DFT results

* (2×1) phase of H-covered Si(001), loss peak (mostly the Si-H stretch of SiH2 bonded to two Si) in the infrared difference spectrum (after less before, reacting groups only, field normal to the surface, 20 cm-1 line width) of the step H* + H* → H2(g) (with one atom from each of two neighbouring top atoms that aren't dimerised (SiH-H and SiH-H); each site atom also has an outer H), 2.4 nm² surface cell: r²SCAN+rVV10 (remark: the product may have lower forms) harmonic wavenumber 2207 cm-1
* ferroelectric orthorhombic hafnium dioxide, pair made of a H interstitial and an Al dopant on a Hf site, charge -2, C1 symmetry, local vibrational mode: the 3rd highest of 3: RPBE at r²SCAN's lattice harmonic wavenumber (96-site cell, one k-point) 1085 cm-1